Computed values

With DFT-r2SCAN, we obtain for V at the Σ5 (210)[001] symmetric tilt grain boundary in fcc Cu (one solute atom per 0.86 nm²) (remark: not checked against measurements) a free-surface segregation energy from a substitutional site in bulk Cu (negative if bound) (solute at its most stable site on either fracture surface) of -0.21 eV.